DFT results

## (010) double perovskite MgNd2TiO6 surface, 5.6 Å film
DFT-PBEsol results
average nearest-neighbor distance: 1.980 Å
z_max − z_min of the slab's atomic positions: 4.734 Å
smallest interatomic separation: 1.816 Å

## (100) Rb2HgGeSe4 surface (space group I-4, #82), 7.7 Å film
hybrid DFT (HSE06) results
average nearest-neighbor distance: 2.650 Å
z_max − z_min of the slab's atomic positions: 6.359 Å
smallest interatomic separation: 2.274 Å

## (010) Ti5Nb surface (space group Amm2, #38), 8.2 Å film
DFT (r2SCAN) results
average nearest-neighbor distance: 2.677 Å
z_max − z_min of the slab's atomic positions: 6.368 Å
smallest interatomic separation: 2.463 Å

## ThPd2Ge2, slab cut parallel to the (100) plane, about 8 Å thick, with Si for the outermost Ge
DFT-PBEsol results
average nearest-neighbor distance: 2.571 Å
thickness t measured between outermost atomic centres: 6.562 Å
nearest-neighbour distance from a substitution site to the rest of the slab: 2.433 Å

## (010) Ti4Fe2As3 surface (space group Amm2, #38), 16.6 Å film
DFT (r2SCAN) results
remark: doubtful
average nearest-neighbor distance: 2.497 Å
z_max − z_min of the slab's atomic positions: 15.85 Å
smallest interatomic separation: 2.379 Å

## (001) V2Pd3 surface (space group Cmcm, #63), 8.7 Å film
DFT (r2SCAN) results
average nearest-neighbor distance: 2.488 Å
z_max − z_min of the slab's atomic positions: 6.735 Å
smallest interatomic separation: 2.357 Å

## (100) CdHg2ZnS4 surface (space group I-42m, #121), 5.7 Å film
hybrid DFT (HSE06) results
average nearest-neighbor distance: 2.331 Å
z_max − z_min of the slab's atomic positions: 6.419 Å
smallest interatomic separation: 2.290 Å

## SrO2 (space group Cmcm), (100) surface, 5.2 Å film
hybrid DFT (HSE06) results
average nearest-neighbor distance: 1.800 Å
z_max − z_min of the slab's atomic positions: 3.745 Å
smallest interatomic separation: 1.483 Å

## Hf6In5Sb (space group Cmmm), (010) surface, 13.2 Å film
DFT (r2SCAN) results
average nearest-neighbor distance: 3.051 Å
z_max − z_min of the slab's atomic positions: 11.84 Å
smallest interatomic separation: 2.994 Å

## (100) FeCoPt surface (space group I4mm, #107), 5.3 Å film
DFT-PBEsol results
average nearest-neighbor distance: 2.412 Å
z_max − z_min of the slab's atomic positions: 3.953 Å
smallest interatomic separation: 2.290 Å

## (010) Ti2Nb3N5 surface (space group C2/m, #12), 6.5 Å film
DFT (r2SCAN) results
average nearest-neighbor distance: 2.086 Å
z_max − z_min of the slab's atomic positions: 4.605 Å
smallest interatomic separation: 2.009 Å

## V, (111) film, about 8 Å thick, with Ti for the outermost V
DFT-PBEsol results
average nearest-neighbor distance: 2.482 Å
thickness t measured between outermost atomic centres: 6.812 Å
nearest-neighbour distance from a substitution site to the rest of the slab: 2.549 Å

## SrCaGe (space group F-43m), (110) surface, 13.0 Å film
DFT (r2SCAN) results
average nearest-neighbor distance: 3.130 Å
z_max − z_min of the slab's atomic positions: 10.75 Å
smallest interatomic separation: 3.013 Å

## (0001) Pt6Ga8Si surface (space group R-3, #148), 10.5 Å film
DFT (r2SCAN) results
average nearest-neighbor distance: 2.512 Å
z_max − z_min of the slab's atomic positions: 8.842 Å
smallest interatomic separation: 2.409 Å

## (100) In2Ga2AlN5 surface (space group C2, #5), 11.1 Å film
DFT (r2SCAN) results
average nearest-neighbor distance: 1.930 Å
z_max − z_min of the slab's atomic positions: 10.80 Å
smallest interatomic separation: 1.832 Å

## PtPdNi2, (11-20) film, about 8 Å thick, with Co for the outermost Pd
DFT-PBEsol results
average nearest-neighbor distance: 2.456 Å
thickness t measured between outermost atomic centres: 6.595 Å
nearest-neighbour distance from a substitution site to the rest of the slab: 2.431 Å